compound	symmetry	case	functional	remark	net spin moment of the cell [μB]	largest spin moment on one atom [μB]
rhombohedral lanthanum aluminum oxide	-	Pb substituting for Al, with 25% lead	N12	-	0.947	0.239
titanium(II) bromide	C2/m, No. 12	neutral Br vacancy (site 2 of 2), 36-site supercell	GAM	-	1	0.890
tetragonal lead titanium oxide	P4mm, No. 99	Ag substituting for Ti, on 1 of 8 sublattice sites	RS-DDH	doubtful	0.500	0.317
In5GaP6	P3m1, No. 156	neutral Ga-on-P antisite (site 1 of 6), 36-site supercell	PBE0	doubtful: the moment doesn't fit the electron count, so bands are partly filled on this k-mesh	0.999	0.157
full-Heusler Co2FeAl	-	Sb substituting for Fe, on 1 of 8 sublattice sites	r2SCAN	-	37.03	2.990
NaPbIrH6	F-43m, No. 216	Sb substituting for Pb, on 1 of 4 sublattice sites	AM05	-	0.926	0.218
cuprous hexafluoroantimonate	Fm-3m, No. 225	neutral F vacancy, 32-site supercell	HSEsol	-	1	0.588
disodium diselenide	P63/mmc, No. 194	Sb substituting for Se, on 1 of 16 sublattice sites	r²SCAN+D4	-	1	0.281